Simulation summary

| formula | case | functional | remark | result |
|---|---|---|---|---|
| the reaction MoH2Cp2* → MoH2(Cp)* + (Cp)* on Si-terminated tetragonal MoSi2(112) | - | harmonic transition-state theory on rev-vdW-DF2 | this method missed its lab check on barriers; the surface itself rearranges; DFT didn't follow the whole path | common logarithm of the rate constant of the back reaction in s⁻¹ per site, at 300 °C and unit coverages -8.5 |
| reaction of adsorbed Al(CH3)3I with adsorbed Cu to form adsorbed Al(CH3)2I and adsorbed Cu(CH3) on the Al-terminated (001) surface of θ-phase CuAl2 | - | harmonic transition-state theory on RPBE//rev-vdW-DF2 | only an estimate, as no saddle converged | common logarithm of the rate constant of the back reaction in s⁻¹ per site, at 300 °C and unit coverages 0.2 |
| reaction Ir(cyclo[CH2CHCHCHCHCH])(MeCp)* → Ir(MeCp)* + cyclo[CH2CHCHCHCHCH]* on Ir(211) | - | harmonic transition-state theory on RPBE//rev-vdW-DF2 | an earlier saddle may be higher | common logarithm of the rate constant of the back reaction in s⁻¹ per site, at 300 °C and unit coverages 4.2 |
| conversion of adsorbed Al(CH3)2 and adsorbed TiCl4 into adsorbed Al(CH3)2Cl and adsorbed TiCl3 on Al-terminated Al3Ti(110) | - | harmonic transition-state theory on rev-vdW-DF2 | this method missed its lab check on barriers; an adsorbate has partly split; further bonds break past the saddle | common logarithm of the rate constant of the back reaction in s⁻¹ per site, at 300 °C and unit coverages 11.3 |
| elementary step *Al(CH3)3Cl + *Rh(PF3)2 → *Rh(CH3)(PF3)2 + *Al(CH3)2Cl on the Rh(111) surface | - | harmonic transition-state theory on RPBE//rev-vdW-DF2 | a lower path, on which other bonds change too, may exist; only an estimate, as no saddle converged | common logarithm of the rate constant of the back reaction in s⁻¹ per site, at 300 °C and unit coverages -2.6 |
| bond-breaking step that turns adsorbed AlCl2I into adsorbed AlClI plus chlorine adatom on Al/Ni-terminated NiAl(110) | - | harmonic transition-state theory on r2SCAN+rVV10//rev-vdW-DF2 | the same calculation in rev-vdW-DF2 missed its lab check on barriers | common logarithm of the rate constant of the back reaction in s⁻¹ per site, at 300 °C and unit coverages 9.8; log10 γ at 300 °C, γ = reaction probability per gas-surface collision 0.0 |
| elementary step Al(C2H5)2* + Ti(CH3)Cl3* → Al(C2H5)2Cl* + Ti(CH3)Cl2* on the Al-terminated (110) surface of γ-TiAl | - | harmonic transition-state theory on r2SCAN+rVV10//rev-vdW-DF2 | the same calculation in rev-vdW-DF2 missed its lab check on barriers; the energy of spin polarization is rev-vdW-DF2's; the slab's lower magnetic state isn't used; a reactant or product has no intact minimum | common logarithm of the rate constant of the back reaction in s⁻¹ per site, at 300 °C and unit coverages 9.4 |
| bond-breaking step that turns adsorbed AlH(CH3)2F into adsorbed AlH(CH3)2 plus fluorine adatom on Al/Rh-terminated RhAl(110) | - | harmonic transition-state theory on rev-vdW-DF2 | this method missed its lab check on barriers; a bond is so stretched that an adsorbate may be little more than its pieces | common logarithm of the rate constant of the back reaction in s⁻¹ per site, at 300 °C and unit coverages 9.4 |
| elementary step RuO3(OH)* + * → RuO3* + OH* on Ru(10-11) | - | harmonic transition-state theory on r2SCAN+rVV10//rev-vdW-DF2 | the same calculation in rev-vdW-DF2 missed its lab check on barriers | common logarithm of the rate constant of the back reaction in s⁻¹ per site, at 300 °C and unit coverages 7.4 |
| reaction CH3C* → CH3* + C* on Si-terminated TiSi(210) (axes b < c < a) | - | harmonic transition-state theory on r2SCAN+rVV10//rev-vdW-DF2 | the same calculation in rev-vdW-DF2 missed its lab check on barriers; the surface itself rearranges | common logarithm of the rate constant of the back reaction in s⁻¹ per site, at 300 °C and unit coverages 3.2 |
| fragmentation of surface-bound Mo(NH3)F3 into surface-bound MoF3 and NH3 on the (001) face of beta-Mo2N terminated by molybdenum and nitrogen | - | harmonic transition-state theory on rev-vdW-DF2 | this method missed its lab check on barriers; the program warned about an electronic state | common logarithm of the rate constant of the back reaction in s⁻¹ per site, at 300 °C and unit coverages 3.7 |
| elementary step *WF6 + *BH2 → *WF5 + *BH2F on the W(110) surface | - | harmonic transition-state theory on RPBE//rev-vdW-DF2 | the path may rise further; only an estimate, as no saddle converged; further bonds break past the saddle | common logarithm of the rate constant of the back reaction in s⁻¹ per site, at 300 °C and unit coverages -3.3 |
| reaction CH* → C* + H* on Si/Ti-terminated C54-TiSi2(131) (axes a < b < c) | - | harmonic transition-state theory on r2SCAN+rVV10//rev-vdW-DF2 | the same calculation in rev-vdW-DF2 missed its lab check on barriers; the surface itself rearranges | common logarithm of the rate constant of the back reaction in s⁻¹ per site, at 300 °C and unit coverages 5.3 |
| conversion of AlI* + H* to Al* + HI* over Al3Ta(110) with Al termination | - | harmonic transition-state theory on optB88-vdW//rev-vdW-DF2 | the same calculation in rev-vdW-DF2 missed its lab check on barriers; probably too high; only an estimate, as no saddle converged | common logarithm of the rate constant of the back reaction in s⁻¹ per site, at 300 °C and unit coverages 13.1 |
| the reaction SiH3N(C(CH3)(NCH(CH3)2))(CH(CH3)2)* → SiH2N(C(CH3)(NCH(CH3)2))(CH(CH3)2)* + H* on Ni-terminated δ-Ni2Si(100) (axes b < a < c) | - | harmonic transition-state theory on rev-vdW-DF2 | this method missed its lab check on barriers; it probably has a faster way to split | common logarithm of the rate constant of the back reaction in s⁻¹ per site, at 300 °C and unit coverages 9.6; log10 γ at 300 °C, γ = reaction probability per gas-surface collision 0.0 |
| the reaction MoO(CH3)Cl3* → MoOCl3* + CH3* on Mo(110) | - | harmonic transition-state theory on optB88-vdW//rev-vdW-DF2 | the same calculation in rev-vdW-DF2 missed its lab check on barriers; a lower path, on which other bonds change too, may exist; a reactant or product has no intact minimum | common logarithm of the rate constant of the back reaction in s⁻¹ per site, at 300 °C and unit coverages -1.8 |
| Hf(NH)Cl3* dissociation into HfCl3* and NH* on the Hf/N-terminated HfN(100) surface | - | harmonic transition-state theory on RPBE//rev-vdW-DF2 | the program warned about an electronic state; only an estimate, as no saddle converged | common logarithm of the rate constant of the back reaction in s⁻¹ per site, at 300 °C and unit coverages 7.7 |
| the reaction CH3C(O)CHCC* → CH2C(O)CHCC* + H* on Si-terminated CoSi2(111) | - | harmonic transition-state theory on optB88-vdW//rev-vdW-DF2 | the same calculation in rev-vdW-DF2 missed its lab check on barriers | common logarithm of the rate constant of the back reaction in s⁻¹ per site, at 300 °C and unit coverages 6.1 |
| the reaction SiI2CH2CHCH2* → CH2CHCH2* + SiI2* on Ni/Si-terminated NiSi(111) | - | harmonic transition-state theory on rev-vdW-DF2 | this method missed its lab check on barriers; the surface itself rearranges; a bond is so stretched that an adsorbate may be little more than its pieces; no saddle was found on the path | common logarithm of the rate constant of the back reaction in s⁻¹ per site, at 300 °C and unit coverages -2.2 |
| reaction Ru(CH3)Cl3* + H* → RuCl3* + CH4* on Al-terminated RuAl(100) | - | harmonic transition-state theory on optB88-vdW//rev-vdW-DF2 | the same calculation in rev-vdW-DF2 missed its lab check on barriers; a bond is so stretched that an adsorbate may be little more than its pieces | common logarithm of the rate constant of the back reaction in s⁻¹ per site, at 300 °C and unit coverages 5.2 |
| IrF5* + AlH3F* → IrHF5* + AlH2F* on IrAl(110) (Al/Ir termination) | - | harmonic transition-state theory on rev-vdW-DF2 | this method missed its lab check on barriers; a bond is so stretched that an adsorbate may be little more than its pieces; only an estimate, as no saddle converged | common logarithm of the rate constant of the back reaction in s⁻¹ per site, at 300 °C and unit coverages 7.7 |
| dissociation of adsorbed SiHI2 into adsorbed SiHI and I on Cu(111) | - | harmonic transition-state theory on optB88-vdW//rev-vdW-DF2 | the same calculation in rev-vdW-DF2 missed its lab check on barriers; no saddle, as the path falls straight to the products; a reactant or product has no intact minimum | common logarithm of the rate constant of the back reaction in s⁻¹ per site, at 300 °C and unit coverages 11.1 |
| elementary step MoCl5* + * → MoCl4* + Cl* on Mo5Si3(110) with Si termination | - | harmonic transition-state theory on RPBE//rev-vdW-DF2 | a bond is so stretched that an adsorbate may be little more than its pieces; it probably has a faster way to split | common logarithm of the rate constant of the back reaction in s⁻¹ per site, at 300 °C and unit coverages 1.3 |
| the reaction SiH2OCH(CH2N(CH3)2)(CH3)* → SiHOCH(CH2N(CH3)2)(CH3)* + H* on Ni(111) | - | harmonic transition-state theory on RPBE//rev-vdW-DF2 | - | common logarithm of the rate constant of the back reaction in s⁻¹ per site, at 300 °C and unit coverages 9.8 |
| reaction chain-C6* → CCCCC* + C* on Co/Si-terminated CoSi(100) | chain-C6: a chain of bare carbon atoms | harmonic transition-state theory on rev-vdW-DF2 | this method missed its lab check on barriers; the surface itself rearranges; the barrier may be far too high, as the path may not begin at the reactant's lowest pose | common logarithm of the rate constant of the back reaction in s⁻¹ per site, at 300 °C and unit coverages 8.0 |
| Al(CH3CH(CH2)CH3)2(ad) + ScI3(ad) → Al(CH3CH(CH2)CH3)2I(ad) + ScI2(ad) on Al3Sc(111) (Al/Sc-terminated) | - | harmonic transition-state theory on RPBE//rev-vdW-DF2 | an adsorbate has partly split; close to its periodic image, so may depend on the cell's size | common logarithm of the rate constant of the back reaction in s⁻¹ per site, at 300 °C and unit coverages 7.5 |
| elementary step SiCl3N(CH3)2* + * → SiCl2N(CH3)2* + Cl* on Mo3Si(110) with Si termination | - | harmonic transition-state theory on r2SCAN+rVV10//rev-vdW-DF2 | the same calculation in rev-vdW-DF2 missed its lab check on barriers | common logarithm of the rate constant of the back reaction in s⁻¹ per site, at 300 °C and unit coverages -1.0; log10 γ at 300 °C, γ = reaction probability per gas-surface collision -3.5 |
| reaction H2O* + O* → 2 OH* on Si-terminated PtSi(011) (axes b < a < c) | - | harmonic transition-state theory on r2SCAN+rVV10//rev-vdW-DF2 | the same calculation in rev-vdW-DF2 missed its lab check on barriers | common logarithm of the rate constant of the back reaction in s⁻¹ per site, at 300 °C and unit coverages -8.2 |
| the reaction SiBr2I* → SiBr2* + I* on Si-terminated TaSi2(10-12) | - | harmonic transition-state theory on optB88-vdW//rev-vdW-DF2 | the same calculation in rev-vdW-DF2 missed its lab check on barriers; the surface itself rearranges | common logarithm of the rate constant of the back reaction in s⁻¹ per site, at 300 °C and unit coverages 8.7 |